First-principles data

| formula | space group | case | theory | remark | result |
|---|---|---|---|---|---|
| amorphous In-Zn oxide (In:Zn = 1:3) | - | O atom (bonded to 1 In and 3 Zn; 3.90 Å from the defect) at an O vacancy holding two H (charge +2; as one H on metal and a hydroxyl; the missing O was bonded to 4 Zn; nearest metals Zn at 1.9 Å, Zn at 1.9 Å, Zn at 2.1 Å, Zn at 3.2 Å and Zn at 3.4 Å) | r²SCAN | such values missed their lab check; a learned potential made the glass | quadrupole coupling C_Q of ¹⁷O -1.73 MHz; field-gradient asymmetry η 0.37 |
| C | #227 | cleavage along a (111) plane decorated with H interstitials, 9.12 H per nm² or 1 per 2 primitive cells of the plane, neutral cell, cut between atomic planes 1.54 Å apart | r²SCAN | the guests' form in the crystal is probably only metastable | largest atomic magnetic moment (at a rigid opening of 0.25 Å) 0.40 μB; largest atomic magnetic moment (at a rigid opening of 0.4 Å) 0.44 μB; largest atomic magnetic moment (at a rigid opening of 0.45 Å) 0.44 μB; largest atomic magnetic moment (at a rigid opening of 0.65 Å) 0.47 μB; largest atomic magnetic moment (at a rigid opening of 0.9 Å) 0.49 μB; largest atomic magnetic moment (at a rigid opening of 1.4 Å) 0.51 μB |
| MgCl2(10-14) | - | ligand transfer Cl* + Htfac → tfac* + HCl (tfac = trifluoroacetylacetonate), which hands tfac to a top Mg atom (originally bonded to 5 Cl), 1.56 nm² cell | ωB97M-V//r2SCAN+rVV10 | not checked against measurements; includes a rearrangement after desorption | desorption energy of the gaseous product -0.32 eV |
| Al_Hf at the (011) twin boundary in monoclinic HfO2 | - | charge -1, one solute atom per 1.13 nm² | DD-PBE0 | not checked against measurements; no finite-size charge correction; the two grains differ in potential | segregation energy from a substitutional site in bulk HfO2 (negative if bound) (most stable site) -1.48 eV |
| H-passivated Si(100)-2×1 surface made up of H–Si–Si–H dimers | - | band of the symmetric C-H stretch of CH2 bonded to two C (mixed with the symmetric C-H stretch of CH2 bonded to C and Si; one mode per cell) at the reacting site after the step Si-H* + Si(nPr)Cl3 → Si-Si(nPr)Cl2* + HCl, 1.2 nm² cell | rev-vdW-DF2 | not checked against measurements; the product may have lower forms | infrared intensity (per cell, field normal to the surface) 3.8 km/mol |
| W(NtBu)2(NMe2)2 adsorbed on bare Pd(111) | - | coverage 0.61 per nm², intact | rev-vdW-DF2 | the same calculation in r2SCAN+rVV10 missed its lab check | adsorption energy (negative if bound) -2.68 eV |
| aqueous-phase [Co(CH2N5)(OH)(H2O)4]+ | - | octahedral, singlet, ligand bound by 1 ring N; ligand, in any protonation state: 5-aminotetrazolate | ωB97M-V/SMD//B3LYP-D4 with no outer waters | a structure keeps a stray imaginary mode | intrinsic atomic orbital charge on Co 1.43 e; intrinsic atomic orbital charge on the 5-aminotetrazolate ligand -0.57 e; mean intrinsic atomic orbital charge per water ligand 0.17 e; intrinsic atomic orbital charge on the hydroxide ligand -0.54 e; intrinsic atomic orbital charge on the most positive H 0.447 e |
| exchange reaction ReF6(g) + Al(C2H5)3(g) → Re(C2H5)F5(g) + Al(C2H5)2F(g) | - | - | PW6B95-D3(BJ)//ωB97X-D3(BJ) | not checked against measurements; strong spin-orbit coupling is left out | reaction enthalpy at 298 K -134.8 kJ/mol |
| Br-substituted α-Al2O3(1-102) (initially bare, 4.1 O replaced per nm², 2 Br per replaced O) | - | reaction O(surface) + 2 HBr(g) → 2 Br(surface) + H2O(g), 1.22 nm² cell | rev-vdW-DF2//r2SCAN+rVV10 | not checked against measurements; a rebuilt layer, which a real surface needn't reach | mean reaction energy (from zero up to this coverage) -0.91 eV; mean reaction energy (from 1.6 per nm² up to this coverage) -0.71 eV |
| amorphous Ga-Zn-O with Ga:Zn = 5:1 | - | O atom (neighbours Ga at 1.81 Å (which has 4 O), Ga at 1.96 Å (5 O), Ga at 2.00 Å (5 O)), defect-free, quenched sample 6, 1 eV broadening, energy scale calibrated to ZnO's measured peak | LAK with a full core hole on r2SCAN geometries | such values missed their lab check; a learned potential made the glass | onset of the O K-edge absorption (where the cross-section reaches 0.25 Mb) 532.75 eV; centroid of the O K-edge absorption (over 528 to 548 eV) 538.87 eV; peak energy of the O K-edge absorption (1st of 3 peaks) 534.5 eV; peak energy of the O K-edge absorption (2nd of 3 peaks) 540.6 eV; peak energy of the O K-edge absorption (3rd of 3 peaks) 544.3 eV |
| Zr_Si near the o-Hf0.5Zr0.5O2(100)/a-SiO2 interface | - | 5.9 Å into the amorphous SiO2 from interface 1, at a site bonded to 4 O | TASK | one site in one model; shallow levels aren't counted | stable charge across the gap of orthorhombic Hf0.5Zr0.5O2 0.00 e |
| rutile GeO2 | - | Au-for-Ge substitution, in its lowest form at each charge | DD-r2SCAN | not checked against measurements | transition level above valence band (+1/0) 2.54 eV; pressure coefficient of the transition level's height above the valence band (+1/0) 25 meV/GPa; pressure coefficient of the transition level's depth below the conduction band (+1/0) 27 meV/GPa |
| Si2H6–NiSi(010) adsorption system (nickel/silicon surface termination, Miller indices in the b < a < c setting) | - | - | detailed balance with unit sticking on r2SCAN+rVV10//rev-vdW-DF2 | the same calculation in rev-vdW-DF2 missed its lab check on binding energies; an adsorbate has partly split | log10 of the desorption rate constant in s⁻¹ (200 °C) -0.8; log10 of the desorption rate constant in s⁻¹ (300 °C) 2.4; log10 of the desorption rate constant in s⁻¹ (400 °C) 4.6 |
| a single Bi adatom at an A step (with a square microfacet) of Co(0001) | - | - | transition-state theory on r2SCAN+rVV10 with RPBE's prefactor | this method missed its lab check on barriers | rate per path of hopping along the step's foot (25 °C) 4.3e+07 s⁻¹; rate per path of hopping along the step's foot (100 °C) 3.5e+08 s⁻¹; rate per path of hopping along the step's foot (250 °C) 3.9e+09 s⁻¹; rate per path of hopping along the step's foot (400 °C) 1.5e+10 s⁻¹ |
| reaction AlH2(hfac)* → AlH(hfac)* + H* on Al/Cu-terminated θ-CuAl2(101) | - | hfac: hexafluoroacetylacetonate | harmonic transition-state theory on RPBE//rev-vdW-DF2 | the barrier may be too low, as DFT didn't follow the whole path | log10 of the forward rate constant in s⁻¹ (200 °C) 9.0; log10 of the forward rate constant in s⁻¹ (300 °C) 9.8; log10 of the forward rate constant in s⁻¹ (400 °C) 10.3; log10 of the backward rate constant in s⁻¹ (300 °C, per site at unit coverages) 6.1; log10 of the reaction probability per collision from the gas (300 °C) -7.1 |
| amorphous In-Ga-Zn oxide (In:Ga:Zn = 2:1:2) | - | In atom (bonded to 5 O; 3.65 Å from the defect) at an O vacancy (charge +2; the missing O was bonded to 2 In, 1 Ga and 1 Zn; nearest metals Ga at 1.6 Å, Zn at 2.1 Å, In at 2.6 Å, In at 2.8 Å and Zn at 3.4 Å) | LAK on r2SCAN geometries | such values missed their lab check, which had only other elements; a learned potential made the glass | quadrupole coupling C_Q of ¹¹⁵In -266 MHz |
| a-Cr3Si | - | melt-quenched, begun with parallel moments | LDA on PBEsol geometries | from only one cell; a learned potential made the glass | density of states at the Fermi level 0.95 states/(eV atom); energy above the Pm-3n crystal 0.373 eV/atom |
| amorphous mixed oxide of indium, gallium and zinc in the atomic proportions 1:3:2 | - | Ga atom (bonded to 4 O; 3.80 Å from the defect) at an O vacancy holding two H (charge +2; as one H on metal and a hydroxyl; the missing O was bonded to 2 Ga and 2 Zn; nearest metals Zn at 1.5 Å, Ga at 1.9 Å, Zn at 2.2 Å, Ga at 2.3 Å and Ga at 3.3 Å) | r²SCAN | not checked against measurements; a learned potential made the glass; without the cell's charged background, about 0.2 eV higher per unit of positive charge; with the core hole its sign may differ | initial-state Ga 1s binding-energy shift (relative to its element's mean in the defect-free film) -0.24 eV; initial-state Ga 1s binding-energy shift (relative to the same atom without the defect) -0.15 eV |
| amorphous mixed oxide of indium, gallium and zinc in the atomic proportions 2:3:1 | - | O atom (of those within 4 Å) whose 1s level changes most at interstitial H (charge -1) | r²SCAN | such values missed their lab check; a learned potential made the glass; some sites aren't minima in HSE06; some sites include a lasting rearrangement of the glass; most sites probably have a lower form | size of the quadrupole coupling C_Q of ¹⁷O (mean over 32 sites) 4.42 MHz; size of the quadrupole coupling C_Q of ¹⁷O (lowest of 32 sites) 1.42 MHz; size of the quadrupole coupling C_Q of ¹⁷O (highest of 32 sites) 7.25 MHz; scatter (1σ) of the size of the quadrupole coupling C_Q of ¹⁷O (over 32 sites) 1.28 MHz; size of the quadrupole coupling C_Q of ¹⁷O (mean over the 4 sites where it's bonded to 2 In and 1 Ga) 4.19 MHz; size of the quadrupole coupling C_Q of ¹⁷O (mean over the 3 sites where it's bonded to 3 In and 1 Ga) 2.97 MHz |
| (101) face of α-cristobalite (SiO2) bearing 4.9 single silanols (≡Si–OH) per square nanometre | - | reaction O-H* + ZrBr4 → O-ZrBr3* + HBr (first ligand exchange), 1.63 nm² cell | RPBE//r2SCAN+rVV10 | r2SCAN+rVV10 missed its lab check on barriers | activation barrier (from the adsorbed state) 0.55 eV; transition-state energy (relative to the separated reactants) 0.90 eV; reverse barrier (from an intermediate) 0.60 eV; overall barrier (largest rise from any state to a later one, desorption included) 0.90 eV |
| a shorted capacitor of polar (Pca21) ZrO2 (001) between NiAl(110) electrodes | - | 8 cation planes thick, CsCl-type NiAl strained to fit the film, abrupt single-domain model, polarization counted from cubic fluorite | r2SCAN+rVV10 | not checked against measurements; the electrode is strained by up to 7.8%; an electrode reconstructed | out-of-plane electric field in the film (negative if it opposes the polarization) -1.4 MV/cm |
| gas-phase ion-pair formation e⁻ + SbMe2(OSiMe3) → SbMe(OSiMe3)⁺ + CH3⁻ + e⁻ | - | - | PBE0-D3(BJ)//ωB97X-D3(BJ) | not checked against measurements | thermochemical threshold energy at 0 K 9.60 eV |
| amorphous In-Ga-O with In:Ga = 1:2 | - | O atom (neighbours Ga at 1.86 Å (which has 4 O), Ga at 1.87 Å (3 O), In at 2.27 Å (6 O); 2.2 Å from the defect) at an O vacancy (charge 0; the missing O was bonded to 1 In and 2 Ga; nearest metals Ga at 1.2 Å, In at 2.2 Å, Ga at 2.6 Å, Ga at 2.8 Å and Ga at 3.5 Å) | r2SCAN with half a core hole | such values missed their lab check; a learned potential made the glass | shift of the onset of the O K-edge absorption (relative to the same atom without the defect) -0.20 eV; shift of the centroid of the O K-edge absorption (relative to the same atom without the defect) -0.62 eV |
| pre-abstraction complex for CoH(PF3)4 + CH3 → Co(PF3)4 + CH4 (gas phase) | - | doublet | PW6B95-D3(BJ)//ωB97X-D3(BJ) | not checked against measurements | enthalpy at 298 K relative to the separated reactants -9.1 kJ/mol |
| mixed adlayer of H2S, SH and H on sphalerite-structure ZnS(110), formed by adsorbing one molecule per top-layer Zn and dissociating a third of the molecules | - | band of the S-H stretch of hydrogen-bonded SH2 bonded to Zn (the higher in wavenumber of 2 such; one mode per cell) at the reacting site after the step S-H* + SiMe3(NMe2) → S-SiMe3* + HNMe2, 1.2 nm² cell | PBEsol | the product may have lower forms | harmonic wavenumber 1803 cm-1 |
| layer of SiO2 on top of Si3N4 | - | N atom (bonded to 3 Si at 1.73 to 1.79 Å; 2.5 Å from the defect's centre; 3.2 Å into the amorphous Si3N4 from the interface) at interstitial O (charge -2; 2.6 Å into the amorphous Si3N4 from the interface) in a stack | HSE06 | one small model of the interface | intrinsic-atomic-orbital (IAO) charge of N (ground state) -1.12 e |
| elementary step cyclo[CCCH2CHCCHCH2CH]* → cyclo[CCCHCH2CHCCHCH]* + H* on the Pt(111) surface | - | - | rev-vdW-DF2 | - | C-H distance in the transition state (breaking bond) 1.35 Å; magnitude of the transition state's imaginary frequency (rigid slab) 662 cm-1; net Bader charge on the adsorbate in the transition state -0.06 e; zero-point correction to the forward barrier -0.18 eV |
| SiC | #216 | under a constant hydrostatic tension of 2 GPa, in tension along [100], other stresses relaxed, stress and strain counted from the hydrostatic state | r²SCAN | - | transverse strain (perpendicular to the load and to [010], at 1% tensile strain) -0.2 %; transverse strain (perpendicular to the load and to [010], at 2.5% tensile strain) -0.5 %; transverse strain (perpendicular to the load and to [010], at 5% tensile strain) -1.0 %; transverse strain (perpendicular to the load and to [010], at 7.5% tensile strain) -1.4 %; transverse strain (perpendicular to the load and to [010], at 10% tensile strain) -1.7 %; transverse strain (perpendicular to the load and to [010], at 12.5% tensile strain) -1.9 % |
| the gas-phase dissociative ionization e⁻ + P(NEtMe)2(OH) → P(NEtMe)2 + OH⁺ + 2 e⁻ | - | - | r2SCAN-D4//ωB97X-D3(BJ) | not checked against measurements | thermochemical threshold energy at 0 K 16.93 eV |
| O-vacancy–F complex near the interface of SiO2 on the basal polar faces of 4H-SiC | - | 2.6 Å into the amorphous SiO2 from interface 1, the Si face, (0001), of 4H-SiC against SiO2 | HSE06 | one site in one model; the passivant doesn't stay bonded at the defect | net spin moment (charge state 0) 1 μB; length of the F atom's shortest bond, to Si (charge state 0) 1.609 Å; intrinsic atomic orbital (IAO) charge of the F atom (charge state 0) -0.53 e; largest Hirshfeld spin of one atom, on C (charge state 0) 0.65 μB |
| a-Si3N4 surface (4.3 NH2 nm⁻², 4.3 NH nm⁻²) | - | band of the bend of NH bonded to two Si (mixed with the rock of CH3 bonded to N; antisymmetric Si-N stretch of NH bonded to two Si; one mode per cell) at the reacting site after the step N-H* + Hf(NMe2)4 → N-Hf(NMe2)3* + HNMe2, 1.2 nm² cell | r2SCAN+rVV10 | one small patch, and a learned potential made the glass; the product may have lower forms | share of the named motion in the band 53 % |
| bare Nb(110) | - | ordered monolayer of the carboxylic acid C5H10O2 (R-COOH → RCOO* + ½ H2, R = butyl), 5.21 molecules per nm², 2 per cell | BEEF-vdW on rev-vdW-DF2 geometries | this kind of calculation missed its lab check; such changes were mostly too negative; a carboxylate has bent over, and binds through its carbon too | change in work function on coating -1.00 eV |